DFT-r2SCAN gives Pd5Te6 (C2/m, no. 12) a R at λ = 450 nm of 60 %, a R at λ = 550 nm of 76 %, a R at λ = 633 nm of 80 % and a R at λ = 650 nm of 80 %.